## Ru(0001) (clean surface), reaction Hf(NMe2)4 → C8H23HfN4* + H* (by C-H scission; Hf(NMe2)4 = tetrakis(dimethylamido)hafnium) at a full inhibitor layer of butyl(dimethylamino)dimethylsilane (bound by SiMe2(nBu)(NMe2) → SiC8H20N* + ½ H2; 1.9 per nm²), less one molecule per cell,, supercell area 1.57 nm², p<sub>gas</sub> = 10 Pa
transition-state theory on optB88-vdW//r²SCAN+rVV10 results
remark: not checked against measurements; a higher saddle may lie on the way; an unconfirmed saddle; no path to this product was searched; the inhibitors move aside, over an unknown barrier; with estimated vibrations
log10 of the reverse rate constant in s⁻¹ (250 °C): 6.4

## amorphous WO<sub>3</sub> with 4.1 OH/nm² (model of the native oxide on W), reaction C5H13O3Si* + H2 → C5H14O3Si + H* at a full inhibitor layer of trimethoxy(propyl)silane (bound by Si(nPr)(OMe)3 + H* → SiC5H13O2* + CH4O; 2.0 per nm²), supercell area 1.46 nm², p<sub>gas</sub> = 10 Pa
transition-state theory on HSE06-D3(BJ)//r²SCAN+rVV10 results
remark: r2SCAN+rVV10 missed its lab check on layers' densities and losses; one patch of a glass that a learned potential made; the reference surface relaxed to a lower form
log10 of the reverse rate constant in s⁻¹ (250 °C): 6.8
log10 of the rate constant of desorption of the gaseous product in s⁻¹ (250 °C): 12.6
log10 of the reaction probability per collision (250 °C): -22.5

## hydroxylated hexagonal La<sub>2</sub>O<sub>3</sub>(0001) (10.0 OH/nm²), reaction Ru(tmm)(CO)3 → RuC7H6O3* (in which the surface's O-H bond parts; Ru(tmm)(CO)3 = tricarbonyl(trimethylenemethane)ruthenium) at a full inhibitor layer of aniline (bound by aniline + OH* → C6H6N* + H2O; 3.3 per nm²), supercell area 1.20 nm², p<sub>gas</sub> = 10 Pa
transition-state theory on optB88-vdW//r²SCAN+rVV10 results
remark: not checked against measurements; includes a rearrangement of the surface; other bonds change too; the inhibitors move aside, over an unknown barrier; the slab has a lower form; the surface has many forms, and lower ones may exist; with estimated vibrations
log10 of the reverse rate constant in s⁻¹ (250 °C): -1.9

## Cu(111) (clean surface), reaction Ru(dmpd)2 → C14H21Ru* + H* (by C-H scission; Ru(dmpd)2 = bis(2,4-dimethylpentadienyl)ruthenium) at a full inhibitor layer of aniline (bound by aniline → C6H6N* + ½ H2; 5.4 per nm²), less one molecule per cell,, supercell area 1.48 nm², p<sub>gas</sub> = 10 Pa
transition-state theory on optB88-vdW//r²SCAN+rVV10 results
remark: not checked against measurements; a product has no bond to the surface, and might desorb; with estimated vibrations
log10 of the reverse rate constant in s⁻¹ (250 °C): -3.2

## amorphous Al<sub>2</sub>O<sub>3</sub> surface with an OH density of 7.2 nm⁻², reaction O-H* + MoO2(acac)2 → O-MoO2(acac)* + Hacac (MoO2(acac)2 = bis(acetylacetonato)dioxomolybdenum) at a full inhibitor layer of (dimethylamino)trimethylsilane (bound by SiMe3(NMe2) + H* → SiC3H9* + C2H7N; 2.7 per nm²), less one molecule per cell,, supercell area 1.11 nm², p<sub>gas</sub> = 10 Pa
transition-state theory on ωB97M-V//r²SCAN+rVV10 results
remark: not checked against measurements; one patch of a glass that a learned potential made; the slab has a lower form; with estimated vibrations
log10 of the reverse rate constant in s⁻¹ (250 °C): 2.7
Arrhenius activation energy of desorption of the gaseous product (250 °C): 0.73 eV
log10 of the rate constant of desorption of the gaseous product in s⁻¹ (250 °C): 10.9
log10 of the reaction probability per collision (250 °C): -2.2

## Ir(111) (clean surface), reaction C4H9S* → C4H9* + S* at a full inhibitor layer of butanethiol (bound by BuSH → C4H9S* + ½ H2; 5.7 per nm²), lateral cell area: 1.59 nm²
transition-state theory on rev-vdW-DF2//r²SCAN+rVV10 results
remark: r2SCAN+rVV10 missed its lab check on layers' densities and losses; the products may lie far above their lowest places; with estimated vibrations
log10 of the reverse rate constant in s⁻¹ (250 °C): 7.9

## hydroxylated monoclinic HfO2(-111), with 2.3 terminal OH and 2.3 bridging OH per nm², reaction Ru(tmm)(CO)3 → RuC7H6O3* (in which the surface's O-H bond parts; Ru(tmm)(CO)3 = tricarbonyl(trimethylenemethane)ruthenium) at a full inhibitor layer of (dimethylamino)trimethylsilane (bound by SiMe3(NMe2) + H* → SiC3H9* + C2H7N; 3.1 per nm²), 1.31 nm² cell, gas at 10 Pa
transition-state theory on ωB97M-V//r²SCAN+rVV10 results
remark: not checked against measurements; a higher saddle may lie on the way; other bonds change too; with estimated vibrations
log10 of the reverse rate constant in s⁻¹ (250 °C): 8.7

## Mo(110) (clean surface), reaction Ru(acac)2(CO)2 → C12H13O6Ru* + H* (by C-H scission; Ru(acac)2(CO)2 = bis(acetylacetonato)dicarbonylruthenium), supercell area 1.54 nm², p<sub>gas</sub> = 10 Pa
transition-state theory on r²SCAN+rVV10 results
remark: this method missed its lab check on sticking probabilities; a lower path may exist; with estimated vibrations
log10 of the reverse rate constant in s⁻¹ (250 °C): -2.8
log10 of the reaction probability per collision (250 °C): 0.0